First-principles data

At the r²SCAN level, a Ga atom (bonded to 4 O; 3.43 Å from the defect) at interstitial H (charge -1; as a hydroxyl; nearest metals Zn at 2.4 Å, Zn at 2.4 Å, Zn at 2.5 Å, Zn at 2.6 Å and Ga at 2.7 Å) in amorphous Ga-Zn-O with Ga:Zn = 1:1 (remark: such values missed their lab check; a learned potential made the glass; metals trap two of the electrons; includes a lasting rearrangement of the glass) shows a ⁷¹Ga NMR quadrupolar coupling parameter C_Q of 34.5 MHz and an EFG asymmetry parameter η of 0.26. According to LAK on r2SCAN geometries, a Ga atom (with a share of the trapped electrons; neighbours O at 1.92, 1.95 and 1.96 Å; H at 2.03 Å; nearest metal Ga at 2.38 Å; 1.36 Å from the defect) at an O vacancy holding one H (charge -1; as H on metal; the missing O was bonded to 3 Ga; nearest metals Ga at 1.4 Å, Ga at 1.9 Å, Ga at 2.0 Å, Ga at 3.2 Å and Ga at 3.5 Å) in amorphous In-Ga-O with In:Ga = 1:5 (remark: such values missed their lab check; a learned potential made the glass; metals trap two of the electrons, and in HSE06 such forms are almost never as stable as charge +1) has a ⁷¹Ga NMR quadrupolar coupling parameter C_Q of -26.4 MHz and an EFG asymmetry parameter η of 0.23.